Calculated properties

| Compound | Space group | Theory | Principal component of the electric field gradient at the selenium site [×10²¹ V/m²] | Electric field gradient asymmetry η at the selenium nucleus | Principal component of the electric field gradient at the chlorine site [×10²¹ V/m²] | Electric field gradient asymmetry η at the chlorine nucleus | Magnitude of CQ(Cl) [MHz] | Highest ν_NQR(Cl) [MHz] |
|---|---|---|---|---|---|---|---|---|
| Tl5Se2Cl | P4/ncc | r2SCAN+rVV10 | -4.50 | 0.58 | -0.24 | 0.00 | 0.480 | 0.240 |